Simulation summary

| compound | space group | system | functional | HSE06+SOC band gap of the bands used [eV] |
|---|---|---|---|---|
| CaAg₂GeTe₄ | #121 | temperature: 900, bands: hse06, carriers: holes, doping: 19 | r²SCAN's bands fitted to HSE06's (with spin-orbit coupling) | 1.26 |
| PbLaInTe₃ | #44 | temperature: 600, bands: hse06, carriers: holes, doping: 19 | r²SCAN's bands fitted to HSE06's (with spin-orbit coupling) | 0.55 |
| CdGaSbS | Pmn21 | temperature: 900, bands: hse06, carriers: electrons, doping: 19 | r²SCAN's bands fitted to HSE06's (with spin-orbit coupling) | 0.92 |
| CuSbTe₂ (copper antimony ditelluride) | #156 | temperature: 300, bands: hse06, carriers: holes, doping: 19 | r²SCAN's bands fitted to HSE06's (with spin-orbit coupling) | 0.37 |
| AgCuZnSiTe₄ | #82 | temperature: 900, bands: hse06, carriers: holes, doping: 19 | r²SCAN's bands fitted to HSE06's (with spin-orbit coupling) | 1.47 |
| Si₂TeS | #4 | temperature: 900, bands: hse06, carriers: holes, doping: 19 | r²SCAN's bands fitted to HSE06's (with spin-orbit coupling) | 1.00 |
| wurtzite GaP | P63mc | temperature: 900, bands: hse06, carriers: electrons, doping: 19 | r²SCAN's bands fitted to HSE06's (with spin-orbit coupling) | 2.14 |
| AgInTe2 | I-42d | temperature: 900, bands: hse06, carriers: holes, doping: 19 | r²SCAN's bands fitted to HSE06's (with spin-orbit coupling) | 0.79 |
| MgZn3Sb4 | P21 | temperature: 900, bands: hse06, carriers: holes, doping: 19 | r²SCAN's bands fitted to HSE06's (with spin-orbit coupling) | 0.68 |
| MgHg₃As₁₆ | #1 | temperature: 600, bands: hse06, carriers: electrons, doping: 19 | r²SCAN's bands fitted to HSE06's (with spin-orbit coupling) | 0.97 |
| MgSb₂ | #98 | temperature: 900, bands: hse06, carriers: electrons, doping: 19 | r²SCAN's bands fitted to HSE06's (with spin-orbit coupling) | 1.27 |
| Mg₃BiN | #194 | temperature: 600, bands: hse06, carriers: holes, doping: 19 | r²SCAN's bands fitted to HSE06's (with spin-orbit coupling) | 0.79 |
| InSbS | #12 | - | r²SCAN's bands fitted to HSE06's (with spin-orbit coupling) | 1.34 |
| CdZnAs4 | F222 | temperature: 900, bands: hse06, carriers: holes, doping: 19 | r²SCAN's bands fitted to HSE06's (with spin-orbit coupling) | 1.12 |
| Cu3AgSnP10 | R3m | temperature: 600, bands: hse06, carriers: electrons, doping: 19 | r²SCAN's bands fitted to HSE06's (with spin-orbit coupling) | 1.21 |
| HgW₂Se₄ | #164 | temperature: 600, bands: hse06, carriers: electrons, doping: 19 | r²SCAN's bands fitted to HSE06's (with spin-orbit coupling) | 0.84 |
| ZnInSbTe | #29 | temperature: 600, bands: hse06, carriers: holes, doping: 19 | r²SCAN's bands fitted to HSE06's (with spin-orbit coupling) | 0.93 |
| GaAlSb₂ | #122 | temperature: 300, bands: hse06, carriers: electrons, doping: 19 | r²SCAN's bands fitted to HSE06's (with spin-orbit coupling) | 1.23 |
| KSnSb | P63mc | temperature: 600, bands: hse06, carriers: electrons, doping: 19 | r²SCAN's bands fitted to HSE06's (with spin-orbit coupling) | 0.57 |
| CuGaGeTe₄ | #82 | temperature: 600, bands: hse06, carriers: electrons, doping: 19 | r²SCAN's bands fitted to HSE06's (with spin-orbit coupling) | 0.82 |
| Cu₂WSe₄ (copper tungsten selenide) | #121 | temperature: 900, bands: hse06, carriers: electrons, doping: 19 | r²SCAN's bands fitted to HSE06's (with spin-orbit coupling) | 2.02 |
| Sb₂Te₃ (diantimony tritelluride) | #164 | temperature: 300, bands: hse06, carriers: holes, doping: 19 | r²SCAN's bands fitted to HSE06's (with spin-orbit coupling) | 0.16 |
| K₂AuBi | #63 | temperature: 600, bands: hse06, carriers: electrons, doping: 19 | r²SCAN's bands fitted to HSE06's (with spin-orbit coupling) | 1.28 |
| TlYTe₂ | #166 | temperature: 600, bands: hse06, carriers: holes, doping: 19 | r²SCAN's bands fitted to HSE06's (with spin-orbit coupling) | 0.88 |